Calculated properties

HISS gives near-interface Sn_In plus F in an a-HfO2/a-In2O3 stack (6.6 Å into the amorphous In2O3 from interface 1) (remark: one site in one model; a metastable level in HSE06; the passivant doesn't stay bonded at the defect; includes a wider rearrangement of the stack; the same calculation in HSE06 missed its lab check) an Et − Ev (+1/0), a-In2O3 of 1.73 eV.